Simulation summary

Task: estimate the r2SCAN result for a 2D sheet of YLuCl₆ (strained +3% along both in-plane axes).
Answer: strain energy 7.764 meV per atom and mean in-plane 2D stress (positive = tensile) 0.793 N/m

Q: What does PBEsol give for a 2D sheet of Sn₂Ge₂S₄TeSe₃ (strained +0.8% along both in-plane axes)?
A: The strain energy is 1.217 meV per atom and the mean in-plane 2D stress (positive = tensile) is 0.725 N/m.